Calculated properties

[HISS+SOC] Y₂Pt₂In₃ (space group C2/m, #12), (1 0 0) facet, 9.5-Å-thick slab: calculated bandgap energy = 0.00 eV
[DFT-PBEsol] CrAg₃S₄ (space group Fmm2, #42): calculated bandgap energy = 0.00 eV
[DFT (LDA)] UCuSb2 (space group P4/nmm), (101) surface, 3.9 Å film: calculated bandgap energy = 0.00 eV
[DFT-HSE06] ZrNbGa (space group P4/nmm, #129), (1 0 0) facet, 3.8-Å-thick slab: calculated bandgap energy = 0.00 eV
[DFT-PBEsol] Ti₂TaCo₃ (space group P4/mmm, #123), (1 0 1) facet, 8.2-Å-thick slab: calculated bandgap energy = 0.00 eV
[DFT (LDA)] LiBiF4 (space group I41/a), (101) surface, 4.8 Å film: calculated bandgap energy = 5.03 eV
[DFT-HSE06] Ca2AlNbO6 (space group P21/c): calculated bandgap energy = 5.18 eV
[DFT-r2SCAN] Y₃Ni₂Si₂ (space group Immm, #71): calculated bandgap energy = 0.00 eV